DFT results

SrPS₄ (P1̄), at 300 K by r2SCAN+rVV10 → median speed (heat carriers along the best direction) 2.0 km/s, median lifetime (heat carriers along the best direction) 3.8 ps
CaInF₅ (calcium indium fluoride) (C2/c), electrons by HSE06 + spin-orbit coupling → Seebeck coefficient at 600 K (doping 1e+18 per cm³) -525 μV/K, Seebeck coefficient at 600 K (doping 1e+19 per cm³) -328 μV/K, Seebeck coefficient at 600 K (doping 1e+20 per cm³) -147 μV/K
Tm₂O₂(CN₂) (P3̄m1) by DFT (r2SCAN) → rms displacement at 298 K (N, c) 0.072 Å, rms displacement at 298 K (N, perpendicular to c) 0.107 Å
KLiZnO₂ (potassium lithium zinc oxide) (C2/m), at 300 K by DFT (r2SCAN) → lattice thermal conductivity within one 100 nm grain (a) 2.5 W/(m K), lattice thermal conductivity within one 100 nm grain (b) 5.2 W/(m K), lattice thermal conductivity within one 100 nm grain (c) 2.1 W/(m K)
M-type YTaO₄ by DFT (r2SCAN) → isochoric specific heat at 298 K 0.339 J/(g K)
Bi2Fe2Ga2O9 (Pbam) by r2SCAN+U and HSE06 (remark: has imaginary modes) → electronic permittivity 4.49, refractive index 2.12, birefringence 0.033, reflectance below the gap 0.129, electronic polarisability 25.9 Å³ per formula unit, highest polar longitudinal frequency 880 cm-1
K₂S₃ (potassium sulfide) (Cmc2₁), holes by r2SCAN + spin-orbit coupling → Seebeck coefficient at 600 K (doping 1e+18 per cm³) 753 μV/K, Seebeck coefficient at 600 K (doping 1e+19 per cm³) 555 μV/K, Seebeck coefficient at 600 K (doping 1e+20 per cm³) 356 μV/K, Seebeck coefficient at 600 K (doping 1e+21 per cm³) 158 μV/K
Cu₂InAlS₄ (copper indium aluminum sulfide) (I4̄2m) by DFT (r2SCAN) (remark: signs depend on the cell's orientation) → electrons' part of the Pockels coefficient (r41) -0.49 pm/V, electrons' part of the Pockels coefficient (r63) -0.50 pm/V